First-principles data

PBEsol predicts that palladium diffusion along the CSL heterointerface of Rh(111) and O-terminated low-quartz SiO2(0001) (commensurate 13:4 interface supercell, rotated 13.9°, SiO2 strained -1.5%/-1.5%) (remark: the same calculation in r2SCAN missed its lab check; an idealized interface) has a migration barrier of the pair of substitutional Pd and a vacancy on Rh sites (along [-101]) of 2.26 eV, a migration barrier of the pair of substitutional Pd and a vacancy on Rh sites (along [1-21]) of 2.26 eV, a migration barrier of the Pd interstitial or interstitialcy (along [-101]) of 1.75 eV and a migration barrier of the Pd interstitial or interstitialcy (along [1-21]) of 1.75 eV.
PBEsol predicts that Pd diffusion along the Rh(111)/Ti-terminated TiN(111) coincidence interface (commensurate 16:13 interface supercell, rotated 13.9°, TiN strained -0.4%/-0.4%) (remark: the same calculation in r2SCAN missed its lab check; an idealized interface; metastable, as the host can rebuild around the defect) has a migration barrier of the pair of substitutional Pd and a vacancy on Rh sites (along [-101]) of 1.97 eV and a migration barrier of the pair of substitutional Pd and a vacancy on Rh sites (along [1-21]) of 1.97 eV.